First-principles data

Compound & Symmetry & Case & Method & Remark & Result \\
\hline
a Si vacancy with added 3 H near the interface of Si4O5N2 on Si(001) & - & 1.0 Å into the Si from interface 1 & HISS & one site in one model; a nearby site is lower; a lower state of another sort isn't counted; not checked against measurements & energy released on binding 3 free H atoms at constant charge -1 9.27 eV \\
platinum dialuminide & Fm$\bar{3}$m & free-standing (100) slab, 1.67 nm thick,, 11 atomic layers, symmetric Al termination & PBEsol on rescaled r²SCAN geometries & this method missed its lab check on elements' work functions & WF 3.99 eV \\
reaction Rh(CH2CHCH2)(CO)2* + H* → Rh(CO)2* + CH3CHCH2* on Si-terminated MnP-type RhSi(011) (axes b < a < c) precovered with 12.6 H per nm² & - & surface cell area 1.58 nm² & harmonic transition-state theory on r²SCAN+rVV10//rev-vdW-DF2 & the same calculation in rev-vdW-DF2 missed its lab check on clean surfaces' barriers; the layer rearranges into a higher form than its reference, and a lower one may exist; the barrier may be too low, as DFT didn't follow the whole path; DFT didn't follow the whole path; may be too fast, as any rise to the separated fragments isn't counted & log10 of the forward rate constant in s⁻¹ at 200 °C, per site at unit coverages 1.6; log10 of the forward rate constant in s⁻¹ at 300 °C, per site at unit coverages 3.7; log10 of the forward rate constant in s⁻¹ at 400 °C, per site at unit coverages 5.2 \\
a-InGaZnO$_4$ with OH coverage of 6.9 nm⁻² & - & Cl atom (in AlCl; bonded to Al; accepting an H bond from O) of the adsorbed product of the step O-H* + O-AlCl2* → (O)2AlCl* + HCl (earlier: AlCl3 monomer binds at O-H and loses Cl as HCl), adsorbed at a surface density of 0.86 × 10¹⁴ per cm² & r²SCAN on r²SCAN+rVV10 geometries & one small patch, and a learned potential made the glass; the surface is metastable, as it has a lower form; the product may have lower forms & Bader effective charge of chlorine in the ground state -0.81 e; net Bader charge of the core-ionized chlorine atom, core-hole charge included 0.02 e; ΔN$_{Bader}$ of the adsorbate (core-hole state minus ground state, overestimates charge transfer) 0.17 \\
outward hopping of atomic H at the Mo(111) facet & - & 1.9 H atoms per nm², from the lowest-energy site 2.15–4.3 Å below the surface to the lowest-energy site up to 2.15 Å below it, without tunneling & RPBE + harmonic transition-state theory on rescaled rev-vdW-DF2 geometries and vibrations & the same calculation in rev-vdW-DF2 missed its lab check & decimal logarithm of the rate constant k in reciprocal seconds at 200 °C 10.8; decimal logarithm of the rate constant k in reciprocal seconds at 300 °C 11.2; decimal logarithm of the rate constant k in reciprocal seconds at 400 °C 11.5 \\
Ag/Ag(2 ML)/Pt(111) (single adatom, pseudomorphic film) & - & - & PBEsol & not checked against measurements; the added element's arrangement is assumed & lowest-barrier direction's hop activation energy 0.045 eV \\
complexation equilibrium [VO(H$_2$O)$_5$]²⁺ + SO$_4$²⁻ ⇌ [VO(SO$_4$)(H$_2$O)$_4$] + H$_2$O in water & - & ligand, in any protonation state: sulfate & PBE0-D3(BJ)/SMD//B3LYP-D4 with no outer waters & the same calculation in ωB97M-V/SMD missed its lab check; the method's mean absolute error on like measurements is 10.0 log units & binding constant expressed as log10 K at 25 °C 16.2 \\
single Ag impurity in porous organosilicate glass (SiCOH) with methyl groups numbering two-thirds of the Si atoms & - & charge state q = +1, electron chemical potential at midgap, average over the cells' most stable sites & HSE06 on r²SCAN geometries & not checked against measurements; the glass is a bond-switching model & solution energy with a gas-phase Ag atom as reference -0.66 eV \\
hydroxylated β-Ga2O3(010), with 5.8 terminal OH and 5.8 bridging OH per nm² & - & reaction O-H* + O-Ga(NMe2)2* → (O)2Ga(NMe2)* + HNMe2 (later ligand exchange; following O-H* + Ga(NMe2)3 → O-Ga(NMe2)2* + HNMe2; the grafted Ga is bonded to one O and one OH of the surface), 1.37 nm² cell & HSE06-D3(BJ)//r²SCAN+rVV10 & r2SCAN+rVV10 missed its lab check on barriers; other bonds change too & activation energy from an intermediate 0.42 eV; reverse barrier relative to an intermediate state 0.17 eV; energetic span of the reaction path, desorption included (largest rise from any state to a later one) 0.92 eV \\
wurtzite zinc oxide & P6$_3$mc & Ba-for-Zn substitution, defect conc. 1E20/cm³, charge 0 & HSE06 (partly with r²SCAN force constants) + T-matrix and Boltzmann transport & the same calculation in r2SCAN missed its lab check & mean rate of pure mass-difference scattering of phonons by defects at 1.5 THz 1.6 ns⁻¹; mean rate of pure mass-difference scattering of phonons by defects at 2 THz 9.0 ns⁻¹; mean rate of pure mass-difference scattering of phonons by defects at 3 THz 36 ns⁻¹; mean rate of pure mass-difference scattering of phonons by defects at 4 THz 23 ns⁻¹ \\
amorphous In-Ga-Zn oxide (In:Ga:Zn = 1:3:2) & - & Ga atom (neighbours O at 1.78, 1.80, 1.88 and 2.01 Å; nearest metal Ga at 2.80 Å; 2.1 Å from the defect) at an O vacancy (charge +1; the missing O was bonded to 3 Ga; nearest metals Ga at 2.1 Å, Ga at 2.5 Å, Ga at 2.6 Å, Zn at 2.7 Å and Ga at 3.5 Å) & LAK on r²SCAN geometries & a learned potential made the glass; this form is never the stable one in HSE06 & s-like net spin within the atom's PAW radius 0.005 electrons; p-electron spin moment of the atom within its PAW sphere 0.006 electrons; d spin density integrated over the atom's PAW sphere 0.001 electrons \\
carbon & Fd$\bar{3}$m & substitutional W dopant, charge -1, spin 1/2, about D2d symmetry, nucleus: C with 3 C at 1.50 Å and 1 W at 1.86 Å, 1.86 Å from the atom with the most spin, mean of 4 alike & r²SCAN on HSE06 geometries & - & site spin magnetisation (Voronoi-cell integration) 0.026 electrons \\
single Mg-for-Si substitution 5.0 Å under the mixed Ni–Si termination of NiSi(010) & - & indexed with b < a < c & BEEF-vdW on rescaled rev-vdW-DF2 geometries & the same calculation in rev-vdW-DF2 missed its lab check on pure metals & ΔE$_{sub}$ (Mg from Mg(s), Si to Si(s)) 0.73 eV \\
amorphous In-Zn oxide (In:Zn = 1:3) & - & Zn atom (bonded to 4 O; 3.97 Å from the defect) at interstitial H (charge +1; as a hydroxyl; nearest metals Zn at 2.4 Å, Zn at 2.5 Å, Zn at 2.7 Å, In at 2.8 Å and Zn at 3.0 Å) & HSE06 on r²SCAN geometries & such values missed their lab check; a learned potential made the glass & ⁶⁷Zn NMR quadrupolar coupling parameter C_Q -22.3 MHz \\
AlIr & Pm$\bar{3}$m & Y diffusion via vacancies, substitutional on the Ir site, paired with V_Ir & r2SCAN & this method missed its lab check; the ideal crystal is unstable in this method; may not be converged with the cell's size; an upper bound & extrinsic diffusion activation energy (fixed vacancy concentration) 3.87 eV \\
α-Al$_2$O$_3$(0001) slab with a fluorinated surface holding 10.2 F per nm² & - & reaction Al* + 3 F* + 3 CH3SH(g) → Al vacancy + Al(SCH3)3(g) + 3 HF(g) at a top Al atom (originally bonded to 3 F and 3 O), with surface reconstruction, 1.37 nm² surface cell & RPBE//r²SCAN+rVV10 & r2SCAN+rVV10 missed its lab check on which materials etch; the surface has many rebuilt forms, and lower ones may exist & energy change of the overall reaction per etched atom 5.00 eV \\